Computed values

| compound | symmetry | case | method | remark | E_b (energy released on pairing) for neutral pair from neutral constituents [eV] |
|---|---|---|---|---|---|
| monoclinic HfO2 | P21/c | Ca on Hf's site next to Sr on Hf's site | hybrid DFT (HSE06) | the host may rearrange around Ca_Hf–Sr_Hf(0); the host may rearrange around Ca_Hf(0); the host may rearrange around Sr_Hf(0) | 0.61 |